Simulation summary

DFT-PBEsol gives Ba4SnS4F4 (space group I-42m) (window: 120 400) a strongest Raman line between 120 and 400 cm⁻¹ of 330 cm⁻¹, a scattering efficiency of the strongest Raman line between 120 and 400 cm⁻¹ of 452.7 10⁻⁹ per cm and steradian, a scattering efficiency of all the Raman lines between 120 and 400 cm⁻¹, longitudinal ones aside of 1148.6 10⁻⁹ per cm and steradian, a share of the strongest Raman line between 120 and 400 cm⁻¹ in the spectrum's area of 36 % and a highest vibration at Γ, without the longitudinal shift of 354 cm⁻¹.

DFT-PBEsol predicts that Cs2LiLuBr6 (space group P-3m1) (window: 120 400) has a strongest Raman line between 120 and 400 cm⁻¹ of 170 cm⁻¹, a scattering efficiency of the strongest Raman line between 120 and 400 cm⁻¹ of 115.1 10⁻⁹ per cm and steradian, a scattering efficiency of all the Raman lines between 120 and 400 cm⁻¹, longitudinal ones aside of 130.5 10⁻⁹ per cm and steradian, a share of the strongest Raman line between 120 and 400 cm⁻¹ in the spectrum's area of 29 % and a highest vibration at Γ, without the longitudinal shift of 325 cm⁻¹.